DFT results

Si on Hf's site near the interface of monoclinic HfO2(001) on amorphous SiO2, 0.4 Å from interface 2 on the m-HfO2 side, 7-fold O-coordinated site by r²SCAN (remark: one site in one model; a metastable level in HSE06; includes a wider rearrangement of the stack; the same calculation in HSE06 missed its lab check) -> transition level above valence band of monoclinic HfO2 (+1/0) 0.35 eV